Computed values

DFT (r2SCAN) gives substitutional Ti on the Ge site at the 90° Shockley partial dislocation in cubic Ge (germanium) (Fd3̄m, No. 227) (Burgers vector 1/6⟨112⟩, line along ⟨110⟩, glide plane (111), core structure: glide set, with the double-period reconstruction, one defect per 16.1 Å of line) a dNN(Ti) at the dislocation core, q = -1 of 2.43 Å, a Löwdin atomic charge of Ti at the dislocation core (defect charge state -1) of 0.81 e, a Hirshfeld magnetic moment of Ti at the dislocation core in charge state -1 of 0.69 μ_B, a distance r from the core center, most stable site, charge state -1 of 0.2 Å and a ΔV/V (Voronoi) of its most favorable site in the clean core (q = -1) of 2.6 %.

DFT (r2SCAN) predicts that substitutional Ti on the B site at a perfect screw dislocation in cubic BN (boron nitride) (F4̄3m, No. 216) (b = 1/2⟨110⟩, ξ ∥ ⟨110⟩, lowest-energy core among those found, 10.2 Å of line per defect) has a dNN(Ti) at the dislocation core, q = +1 of 1.82 Å, a Löwdin atomic charge of Ti at the dislocation core (defect charge state +1) of 1.32 e, a distance r from the core center, most stable site, charge state +1 of 2.5 Å and a ΔV/V (Voronoi) of its most favorable site in the clean core (q = +1) of 4.6 %.